Crystal	Case	Theory	Remark	Lower bound on the base-10 logarithm of the uptake rate on W(110) relative to SiO2 at 150 °C	Lower bound on the base-10 logarithm of the uptake rate on W(110) relative to SiO2 at 250 °C	Lower bound on the base-10 logarithm of the uptake rate on W(110) relative to SiO2 at 350 °C	Maximum log10 ratio of uptake rates, W(110) over SiO2, at 150 °C (upper bound)	Maximum log10 ratio of uptake rates, W(110) over SiO2, at 250 °C (upper bound)	Maximum log10 ratio of uptake rates, W(110) over SiO2, at 350 °C (upper bound)
bare W(110) surface relative to amorphous SiO2 with 4.1 OH nm⁻²	initial uptake of bis(cyclopentadienyl)dimethylhafnium after the inhibitor bis(dimethylamino)dimethylsilane (100 Pa; a full layer wherever it stays), precursor pressure at the surface 10 Pa	transition-state theory on r²SCAN+rVV10 (no better than guessing on published processes)	this method missed its lab check on sticking probabilities; first steps on ideal surfaces, not a film's selectivity; one patch of a glass that a learned potential made; the limits are for a further step that takes 1 s or no time; the slab has a lower form; this approach missed its lab check on selectivity; uptake on SiO2 is rough; uptake on W(110) is rough	-13.5	-13.6	-13.7	-7.2	-6.1	-5.4